Computed values

| Crystal | System | Method | Remark | O 1s XPS binding energy shift (initial-state approximation) referenced to the mean of all O sites in the defect-free film [eV] | Initial-state contribution to the O 1s binding energy shift, referenced to the same atom with no defect present [eV] |
|---|---|---|---|---|---|
| amorphous InGaZnO4 (cooled at 270 K/ps) | O atom (bonded to 1 In and 2 Ga; 3.23 Å from the defect) at an O vacancy (charge 0; the missing O was bonded to 1 Ga and 2 Zn; nearest metals Ga at 1.5 Å, Zn at 1.7 Å, Zn at 1.9 Å, Ga at 2.7 Å and Ga at 2.7 Å) | r2SCAN | not checked against measurements; a learned potential made the glass; includes a lasting rearrangement of the glass; with the core hole its sign may differ | -0.04 | 0.21 |